When the (102) surface plane of AgBSe2 in I-42d, no. 122 is calculated with r2SCAN, the surface energy is 0.3 J/m². When the (331) surface of Ni6ZnSb in Fm-3m is calculated with r2SCAN, the surface energy is 1.9 J/m². We ran r2SCAN on the (103) surface plane of Th2N2Te in I4/mmm, no. 139 and found that its surface energy is 0.9 J/m². When the (10-14) surface of LiNbO3-type ZnSnO3 in R3c is calculated with PBEsol (remark: may be polar), the surface energy is 1.4 J/m². When the (11-21) surface of Cs6HgO2 in P-31m is calculated with r2SCAN+rVV10 (remark: perhaps lowered by a distortion), the surface energy is 0.1 J/m². When the (111) surface plane of HgIn4Te3 in P2/c, no. 13 is calculated with r2SCAN, the surface energy is 0.2 J/m². We ran r2SCAN on the (110) surface of Ba2YTaO6 in Fm-3m and found that its surface energy is 1.5 J/m². When the (01-15) surface plane of Sm2Ga2Te in R-3m, no. 166 is calculated with r2SCAN+rVV10, the surface energy is 1.0 J/m².